Simulation summary

We ran LAK on r²SCAN geometries on an O atom (bonded to 2 Ga and 2 Zn; 2.44 Å from the defect) at interstitial H (charge -1; as H on metal; nearest metals Zn at 1.7 Å, Ga at 1.8 Å, Zn at 2.7 Å, Ga at 2.9 Å and Zn at 3.0 Å) in amorphous InGaZnO4 (a-InGaZnO4) (remark: such values missed their lab check; a learned potential made the glass; usually not the lowest form at this charge; the sign means little, as η is near 1) and found that its ¹⁷O QCC (C_Q) is -2.64 MHz.